Calculated properties

| Formula | Symmetry | System | Functional | Electronic density of states near the Fermi level (within about 0.4 eV) [states/eV per atom] |
|---|---|---|---|---|
| trigonal ordered Hf₀.₂₅Zr₀.₇₅Se₁.₅Te₀.₅ | No. 156 | neutral Te self-interstitial, calculated in a cell of 36 atoms | HSE06+D3(BJ) | 0.211 |